amorphous HfO2 with 6.7 OH per nm², reaction O-H* + Hf(NO3)4 → O-Hf(NO3)3* + HNO3 at a full inhibitor layer of aniline (bound by aniline + OH* → C6H6N* + H2O; 4.2 per nm²), 1.19 nm² cell; HSE06-D3(BJ)//r²SCAN+rVV10 (remark: not checked against measurements; a surface atom is drawn up, over an unknown barrier; from a constrained structure, not a true saddle; its electronic state is in doubt; one patch of a glass that a learned potential made; the top may be a constrained point on the way into the layer); TS energy relative to separated reactants: 2.15 eV; change in transition-state energy due to the inhibitor (inhibited − uninhibited, most favorable site on each): 3.63 eV
bare (111) face of copper, reaction Ru(EtCp)2 → C14H17Ru* + H* (by C-H scission; Ru(EtCp)2 = bis(ethylcyclopentadienyl)ruthenium) at a full inhibitor layer of p-toluidine (bound by toluidine → C7H8N* + ½ H2; 4.0 per nm²), in-plane cell area 1.48 nm²; optB88-vdW//r²SCAN+rVV10 (remark: not checked against measurements); TS energy relative to separated reactants: 1.87 eV; barrier height measured from the adsorbed state: 2.69 eV; change in transition-state energy due to the inhibitor (inhibited − uninhibited, most favorable site on each): 1.70 eV; ΔE_rxn (separated reactants → adsorbed products): 1.29 eV